First-principles data

Formula & Space group & System & Theory & Remark & Result \\
\hline
the L12 Al3Sc(111) / about 5 Å of melt-quenched TaN / L12 Al3Sc(111) junction & - & mean of 3 small samples, listed from the bottom up, close-packed rows parallel, the two leads aligned & r2SCAN meta-GGA & this method missed its lab check; a learned potential made the glass; the film has reacted with the leads; the parted faces rebuild & relaxed work of separation at the weakest unrelaxed cut 2.36 J/m2 \\
clean RuAl(110) & - & surface Ru atom (bonded to 6 Al and 4 Ru, and to Ti of the adsorbate; 0.1 Å below the adsorbate-free surface's top heavy atom) beside intact adsorbed TiF4, at a coverage of 1.00/nm² & RPBE ΔSCF on r2SCAN+rVV10 geometries & its lab check passed, but had no case like this; its calibration, in a metal, may not carry over & E$_B$(Ru 3d5/2) (E$_F$ = 0, calibrated to one experimental line) 278.87 eV \\
W$_2$C & P$\bar{3}$1m, No. 162 & Ti diffusion via vacancies, substituting for W, as a complex with a vacant W site & PBEsol on r2SCAN geometries & the same calculation in r2SCAN missed its lab check & Q at fixed vacancy concentration 3.05 eV \\
one nitrogen atom introduced into the amorphous TiSi structure & - & in one cell, at the highest saddle of the easiest endless path, with nearby atoms Si 1.77, Ti 2.00, Ti 2.04, Ti 2.16, Ti 2.34 Å away & r2SCAN meta-GGA & a learned potential made the glass; no mode is imaginary here, as the unstable one also moves the host & vibration frequency of the softest of the three nitrogen modes in a static host 210 1/cm; intermediate of the three vibrational eigenfrequencies of the N atom in a static host 480 1/cm; vibrational frequency ν$_{max}$ of N (highest of 3 modes, fixed host) 657 1/cm \\
bare Ru(0001) slab & - & HfI4 adsorbed on a full inhibitor layer of butanal (bound by butanal → C4H7O* + ½ H2; 3.8 per nm²), less one molecule per cell,, in-plane cell area 1.57 nm², pressure of the gas 10 Pa & transition-state theory on rev-vdW-DF2//r2SCAN+rVV10 & not checked against measurements; with estimated vibrations & base-10 logarithm of the equilibrium fractional coverage of the intact adsorbate at 250 °C, without reactions 0.0 \\
a single Mo adatom on two layers of pseudomorphic Pt on Ir(111) & - & - & GGA-PBEsol & not checked against measurements; functionals disagree on its spin; the added element's arrangement is assumed & E$_a$ for hopping along the fast-diffusion direction 0.209 eV \\
the (41-51) twin boundary in WC-type MoP & - & - & GGA-PBEsol & not checked against measurements & work of separation 3.34 J/m2 \\
Hf$_{0.5}$Zr$_{0.5}$O$_2$, tetragonal, S.G. P42/nmc, 6.25% of cation sites occupied by Ti & - & polar-phase (001) in-plane lattice, ε$_∥$ = -3%, this phase in its lowest-energy epitaxial orientation, single quasirandom Hf$_{15}$Zr$_{15}$Ti$_2$O$_{64}$ supercell & DFT-LDA & the same calculation in r2SCAN+rVV10 missed its lab check & ΔE vs. polar Pca21 film 2.5 meV per formula unit \\